[DFT (r2SCAN)] Au₅MnPd₆ [Cmmm]: volume = 15.9 Å³/atom
[r2SCAN+rVV10] Br₁₀NRe₂Tl₃ [I4/mmm]: volume = 29.8 Å³/atom
[DFT (r2SCAN)] CrSi₂Ti₂ [P4/mbm]: volume = 14.3 Å³/atom
[DFT (r2SCAN)] Ca₂Sn₉Y [P4/mmm]: volume = 26.3 Å³/atom